DFT results

compound  symmetry  system  method  remark  energy of formation [eV]
Ti2IrRh9  P4/mmm  V_Rh[0] defect (site 4 of 4), 48-atom cell, chemical potentials of the pure elements  DFT (PBEsol)  -  2.6
YCuAl  P-62m  V_Cu[0] defect (next to 6 Al and 3 Y), 27-atom cell, chemical potentials of the pure elements  PET-OMAD-S (machine-learned potential)  -  1.5
NbNiSi2  P4/nmm  neutral Si-on-Nb antisite, 32-atom cell, from the pure elements  DFT-LDA  doubtful: it includes the strain energy of another functional's geometry  4.0
Mg14NbBi  P-6m2  V_Mg[0] defect (next to 1 Bi, 10 Mg and 1 Nb), 48-atom cell, chemical potentials of the pure elements  r2SCAN meta-GGA  -  0.9